At the r2SCANh+SOC level, monoclinic Rb<sub>2</sub>ThPbSeS<sub>3</sub> (Pm) shows a theoretical band gap of 2.65 eV.

According to r2SCAN, trigonal W<sub>3</sub>Cu<sub>2</sub>Al<sub>3</sub> (P3m1) has a density of 10.15 g/cm³, a mean distance to the nearest neighbour of 2.525 Å, a lattice constant a of 4.298 Å, a lattice constant c of 7.767 Å and a mean distance from the W site to its first shell of neighbours of 2.831 Å.

According to EAM (force field), MgZr3 (I4/mmm) (+0.75% biaxial strain in the (001) plane) has a lowest optical phonon at the zone centre (negative if imaginary) of 133.7 cm⁻¹.

At the rMS-RPBEl level, orthorhombic BeCdSeTe (Pmm2) (uniaxial strain ∥ [001]: +1%) shows a volume of 26.0 Å³ per atom.